Simulation summary

* LaSbOSe2 (space group P2/c): r²SCAN formation energy per atom -1.87 eV atom⁻¹
* Mg3NiCuSb3 (space group P3m1): r²SCAN theoretical bandgap energy 0.00 eV